Rb₂NaMnO₄ (P2₁/m, No. 11), Tc atom occupying a Mn lattice site, sublattice concentration 1/4; DD-RSH-CAM (remark: doubtful); computed widest gap near the Fermi level: 4.169 eV